{"compound": "Co3AsO8", "space_group": "R-3m", "system": "at 5 GPa", "method": "r2SCAN", "spin polarisation near the Fermi level [%]": -74.33, "largest spin moment on one atom [μB]": 0.496}
{"compound": "V2CSb", "space_group": "P63/mmc", "system": "under biaxial strain of +1.5% in the (0001) plane", "method": "r2SCAN", "strain normal to the (0001) plane [%]": -1.108}
{"compound": "Ag2LuNaCl6", "space_group": "R3", "system": "at p = 6 GPa", "method": "LDA", "remark": "doubtful", "hole mass (harmonic mean over directions) [m_e]": 1.350}
{"compound": "Li4ZrS4", "space_group": "I-42m", "method": "HSE06", "theoretical band gap [eV]": 3.85}